First-principles data

* 2H-SnS2 in P-3m1, +1% biaxial strain in the (0001) plane: r²SCAN+D3(BJ) elastic strain energy 2.158 meV per atom, direction-averaged in-plane stress σip (positive for tension) 1.570 GPa
* rock-salt CaS in Fm-3m, +4.5% shear strain between [110] and [001]: DFT-PBE elastic strain energy 4.936 meV per atom, shear stress σs 1.503 GPa
* Si11C in Pm, no. 6, (001) biaxial strain, ε = -1%: Tersoff (force field) elastic strain energy 2.726 meV per atom, direction-averaged in-plane stress σip (positive for tension) -2.416 GPa
* 18R-ZnS, (0001) biaxial strain, ε = +1%: DFT-PBE elastic strain energy 1.592 meV per atom, direction-averaged in-plane stress σip (positive for tension) 1.415 GPa
* GaAlN2 in P3m1, no. 156, uniaxially strained by +3% along [0001]: DFT-PBEsol elastic strain energy 10.39 meV per atom, σ_uniaxial (tensile > 0) 10.37 GPa
* Ni3Cu2Al5 in P4/mmm, +3% uniaxial strain along [110], other dimensions held: PET-OMat-S (machine-learned potential) elastic strain energy 8.188 meV per atom, σ_uniaxial (tensile > 0) 6.735 GPa
* MgPb2S2Se in Immm, no. 71, (001) biaxial strain, ε = -1.2%: DFT (LDA) elastic strain energy 2.630 meV per atom, direction-averaged in-plane stress σip (positive for tension) -1.544 GPa
* NbBSi2 in R3m, no. 160, (0001) biaxial strain, ε = +3%: PET-OMAD-S (machine-learned potential) elastic strain energy 9.057 meV per atom, direction-averaged in-plane stress σip (positive for tension) 3.163 GPa